First-principles data

1. second intermediate in the aqueous cleavage of the Ge-S bond of Ge(OH)3-SGeH3 (a cluster model of sulfur-passivated germanium) by HF, 3 further explicit waters, etchant at 1 mol/L, associative path; at this point: adduct: B3LYP-D4/C-PCM Ge-S distance (bond to the leaving group) 2.826 Å, Ge-F distance (new bond) 1.822 Å, angle between the new bond and the bond to the leaving group 175 degrees